At the DFT-PBE level, zinc telluride [F-43m] (+1.5% biaxial strain in the (110) plane) (remark: doubtful) shows a static dielectric constant κ of 12.5. In the lab, unstrained ZnTe (cubic, F-43m) shows a static permittivity of 10.4 (300 K).
According to DFT-PBEsol, t-hafnium oxide (+0.8% biaxial strain in the (001) plane) has a static dielectric constant κ of 99.0. In experiments on unstrained HfO2 (phase not stated), the static permittivity is 24.
According to DFT-PBEsol, AlBN2 [P3m1] (+1% biaxial strain in the (0001) plane) has a static dielectric constant κ of 10.8.
At the DFT-PBEsol level, wurtzite AlAs [P63mc] (+1.5% biaxial strain in the (0001) plane) shows a static dielectric constant κ of 11.8. As measured, unstrained AlAs (zincblende, F-43m) has a static permittivity of 10.1 (298 K).